RhSn4 [P4/nbm], (100) surface, 12.6 Å film by hybrid DFT (HSE06) -> work function 4.24 eV